Computed values

| Crystal | Case | Functional | Remark | Static isotropic electronic polarizability α$_{iso}$ [Å^3] |
|---|---|---|---|---|
| gaseous BH(iPr)2 | name: diisopropylborane | ωB97M-V without VV10//ωB97X-D3(BJ) | not checked against measurements | 13.6 |
| gaseous Hf(NHMe)(NMe2)3 | name: tris(dimethylamido)(methylamido)hafnium | ωB97M-V without VV10//ωB97X-D3(BJ) | not checked against measurements | 25.3 |
| gaseous Sc(vinyl)3 | name: trivinylscandium | ωB97M-V without VV10//ωB97X-D3(BJ) | not checked against measurements | 15.8 |
| gaseous VH(NHMe)3 | name: hydridotris(methylamido)vanadium | ωB97M-V without VV10//ωB97X-D3(BJ) | not checked against measurements | 16.5 |
| gaseous BMe2(NC4H8) | name: dimethyl(pyrrolidino)borane | ωB97M-V without VV10//ωB97X-D3(BJ) | not checked against measurements | 14.1 |
| gaseous IrCp(vtms) | name: (cyclopentadienyl)(vinyltrimethylsilane)iridium | ωB97M-V without VV10//ωB97X-D3(BJ) | not checked against measurements | 25.7 |
| gaseous PtCl2(cod) | name: dichloro(1,5-cyclooctadiene)platinum | ωB97M-V without VV10//ωB97X-D3(BJ) | not checked against measurements | 22.8 |